* Ti3Mo3Al2C4 (P3m1, no. 156), Mn_Mo (site 1 of 3), dopant: Mn, 11.1%: PBE DOS within ~0.4 eV of EF 0.450 states/eV per atom, spin polarization near the Fermi level 0.06 %, total magnetic moment per cell 2.412 μB, largest single-site spin moment (m_max) 2.354 μB
* ZrTiN (Pmn2_1, no. 31): PBE DOS within ~0.4 eV of EF 0.552 states/eV per atom
* ZrRuP (zirconium ruthenium phosphide) (Pnma, no. 62), S_P, substituted fraction x = 1/8: TPSS DOS within ~0.4 eV of EF 0.525 states/eV per atom
* Sr2ZrRuO6 (I4/m, no. 87): PBE DOS within ~0.4 eV of EF 0.282 states/eV per atom, spin polarization near the Fermi level -68.40 %, largest single-site spin moment (m_max) 1.387 μB
* Ge3C (P-4m2, no. 115): PBE DOS within ~0.4 eV of EF 0.138 states/eV per atom, highest zone-center phonon frequency of the computed cell 527.2 1/cm, ΔE_mix vs. Fd-3m Ge and Fd-3m C 534.0 meV atom⁻¹
* SnGe4Si (P3m1, no. 156), P_Sn, substituted fraction x = 1/4: PBE (remark: doubtful) DOS within ~0.4 eV of EF 0.145 states/eV per atom
* La2AgCuSb4 (P-4m2, no. 115), V_Cu[0], 32-atom supercell: PBE DOS within ~0.4 eV of EF 0.348 states/eV per atom
* ZnSnAs2 (zinc tin arsenide) (R3m, no. 160), Te_As (next to 1 Sn and 3 Zn), substituted fraction x = 1/14: LDA DOS within ~0.4 eV of EF 0.142 states/eV per atom
* CoAgAl2 (P4/mmm, no. 123), Sn_Al, substituted fraction x = 1/16: r2SCAN DOS within ~0.4 eV of EF 0.233 states/eV per atom, spin polarization near the Fermi level 11.68 %, total magnetic moment per cell 5.353 μB, largest single-site spin moment (m_max) 0.822 μB
* WTi3Si2Ge2 (Pm, no. 6), Sb_Si (next to 6 Si, 5 Ti and 1 W), substituted fraction x = 1/8: r2SCAN DOS within ~0.4 eV of EF 0.528 states/eV per atom
* Co2SiGe (P4/mmm, no. 123): LDA DOS within ~0.4 eV of EF 0.667 states/eV per atom, spin polarization near the Fermi level -32.75 %, largest single-site spin moment (m_max) 0.616 μB
* GeGa2Sb2Te7 (P3m1, no. 156), V_Sb[0] (site 2 of 2), 36-atom supercell: r²SCAN+rVV10 (remark: doubtful: the average over energy may be far from the value at the Fermi level itself, and can even change the other way) DOS within ~0.4 eV of EF 0.290 states/eV per atom